We ran r2SCAN+rVV10 on CH4N5Cl (space group #9) and found that its elastic constant (C46) is -2.5 GPa. When Ti4Ru3Ir (space group #47) is calculated with r2SCAN, the elastic constant (C11) is 377 GPa, the elastic constant (C12) is 154 GPa, the elastic constant (C13) is 150 GPa, the elastic constant (C22) is 380 GPa, the elastic constant (C23) is 184 GPa and the elastic constant (C33) is 381 GPa. When C4H6Mn2O6 (space group P21/c) is calculated with r2SCAN+U+rVV10, the elastic constant (C44) is 19.2 GPa, the elastic constant (C55) is 11.0 GPa, the elastic constant (C66) is 35.4 GPa, the elastic constant (C15) is 7.8 GPa, the elastic constant (C25) is 6.6 GPa and the elastic constant (C35) is -2.7 GPa. We ran r2SCAN on Ba2Ga2Ge (space group C2/m) and found that its elastic constant (C44) is 33.6 GPa, its elastic constant (C55) is 22.1 GPa, its elastic constant (C66) is 24.6 GPa, its elastic constant (C15) is 0.1 GPa, its elastic constant (C25) is 5.7 GPa and its elastic constant (C35) is -17.0 GPa. When ReN2 (space group #14) is calculated with r2SCAN, the elastic constant (C11) is 875 GPa, the elastic constant (C12) is 221 GPa, the elastic constant (C13) is 247 GPa, the elastic constant (C22) is 754 GPa, the elastic constant (C23) is 241 GPa and the elastic constant (C33) is 659 GPa. When Li4Ca3Si2N6 (space group #12) is calculated with r2SCAN, the elastic constant (C46) is 1.1 GPa. When La4RhPd3 (space group #25) is calculated with r2SCAN, the elastic constant (C44) is 31.9 GPa, the elastic constant (C55) is 16.0 GPa and the elastic constant (C66) is 22.0 GPa. When Ag3CuS2 (space group #1) is calculated with r2SCAN, the elastic constant (C24) is 4.2 GPa, the elastic constant (C25) is 2.6 GPa, the elastic constant (C26) is -8.7 GPa, the elastic constant (C34) is 2.9 GPa, the elastic constant (C35) is 8.9 GPa and the elastic constant (C36) is -5.4 GPa. We ran r2SCAN on Y4ScAg3 (space group #47) and found that its elastic constant (C11) is 89.5 GPa, its elastic constant (C12) is 47.7 GPa, its elastic constant (C13) is 45.9 GPa, its elastic constant (C22) is 102 GPa, its elastic constant (C23) is 32.9 GPa and its elastic constant (C33) is 108 GPa. We ran r2SCAN on ScMgZnSn (space group Pmmm) and found that its elastic constant (C11) is 136 GPa, its elastic constant (C12) is 56.0 GPa, its elastic constant (C13) is 41.7 GPa, its elastic constant (C22) is 132 GPa, its elastic constant (C23) is 23.7 GPa and its elastic constant (C33) is 119 GPa. We ran r2SCAN+rVV10 on La5Bi3Br (space group #193) and found that its elastic constant (C11) is 114 GPa, its elastic constant (C12) is 42.9 GPa, its elastic constant (C13) is 29.4 GPa, its elastic constant (C33) is 96.6 GPa and its elastic constant (C44) is 31.8 GPa. We ran r2SCAN on Sr2SnGe2 (space group #127) and found that its elastic constant (C11) is 63.0 GPa, its elastic constant (C12) is 35.2 GPa, its elastic constant (C13) is 24.4 GPa, its elastic constant (C33) is 99.2 GPa, its elastic constant (C44) is 36.5 GPa and its elastic constant (C66) is 26.8 GPa.